{"formula": "Bi2O2Te0.125Se0.875", "sg": "I4/mmm", "case": "random alloy", "xc": "HSE06 hybrid DFT", "computed band gap [eV]": 0.95}
{"formula": "Ho2Te5", "sg": "No. 63", "xc": "r2SCAN+rVV10", "d_interlayer (bulk) [Å]": 21.59, "shortest distance between atoms in adjacent layers [Å]": 4.29}
{"formula": "La2CuS4", "sg": "No. 14", "case": "(001) slab, terminated by S over Cu, from the bulk band edges", "xc": "HSE06 hybrid DFT", "ionization energy [eV]": 6.29}
{"formula": "ordered Hf0.5Zr0.5O2", "sg": "No. 7", "case": "magnesium–silicon complex (Mg_Hf–Si_Hf), ordered alloy phase", "xc": "r2SCAN meta-GGA", "remark": "the host may rearrange around Mg_Hf–Si_Hf(+1); a lower state of Mg_Hf–Si_Hf(+1) may be missing; the host may rearrange around Mg_Hf(0)", "binding energy of the complex (isolated defects minus complex) for Mg_Hf[0] + Si_Hf[+] → (Mg_Hf-Si_Hf)[+] [eV]": 1.57}
{"formula": "fibrous red phosphorus", "case": "(-111) slab, terminated by 12 P over P, from the bulk band edges", "xc": "r2SCAN+rVV10", "ionization energy [eV]": 5.73}
{"formula": "BeCdSn2As4", "sg": "No. 82", "case": "tin-on-beryllium antisite, growth conditions most conducive to defect formation", "xc": "r2SCAN+rVV10 with HSE06 band edges", "remark": "further charges may be stable", "ΔHf (EF = E_VBM + Eg/2) [eV]": 0.63}
{"formula": "C10H18MnN2O8", "sg": "No. 14", "case": "(010) slab, terminated by 2 H (out of 3 H) over CH (out of CH2O), H, HN, CH, HO (out of CH2O), CO, H (out of 3 H) and CO2", "xc": "r2SCAN+rVV10", "site-projected magnetic moment of the outermost Mn atoms [μ_B]": 4.22}
{"formula": "LaCuS2", "sg": "No. 14", "case": "substitutional magnesium on the copper site", "xc": "HSE06 hybrid DFT", "remark": "further charges may be stable", "charge-state transition level (+/0) referenced to the VBM [eV]": 2.17, "charge-state transition level (+/0) under the CBM [eV]": 0.02}
{"formula": "VSe (vanadium monoselenide)", "sg": "No. 194", "case": "(10-12) slab, terminated by Se over 2 V, from the bulk band edges", "xc": "r2SCAN meta-GGA", "electron affinity χ [eV]": 3.11}
{"formula": "CsCdAsSe3", "sg": "No. 14", "case": "arsenic vacancy, growth conditions most conducive to defect formation", "xc": "r2SCAN+rVV10 with HSE06 band edges", "remark": "further charges may be stable", "charge-state +2 formation energy (EF at the VB maximum) [eV]": 0.48, "charge-state +1 formation energy (EF at the VB maximum) [eV]": 0.16, "charge-state 0 formation energy (EF at the VB maximum) [eV]": 1.46, "charge-state -1 formation energy (EF at the VB maximum) [eV]": 2.29, "charge-state -2 formation energy (EF at the VB maximum) [eV]": 4.62, "charge-state -3 formation energy (EF at the VB maximum) [eV]": 6.81}
{"formula": "TiPdAl", "sg": "No. 194", "case": "(0001) slab, terminated by PdAl over Ti and, on the other side, terminated by Ti over PdAl", "xc": "r2SCAN meta-GGA", "mean surface excess energy per unit area [J/m²]": 1.65, "half the trace of the mean surface stress tensor (tensile positive) [N/m]": 1.3}
{"formula": "NbMnP", "sg": "No. 62", "xc": "r2SCAN meta-GGA", "enthalpy of formation [eV/atom]": -0.86}